half-Heusler NbCoSb was studied in DFT (r2SCAN), where its net spin moment equals 0.33 μB/atom.
BaGa2SiS6 (P1) was studied in r²SCANh, where its net spin moment equals 0.00 μB/atom.
Within r²SCAN+rVV10, Sr2GeSe4 (Ama2) is found to have a net spin moment of 0.00 μB/atom.
intermetallic Cu2Ag3 (P4/nmm) was studied in DFT (r2SCAN), where its net spin moment equals 0.00 μB/atom.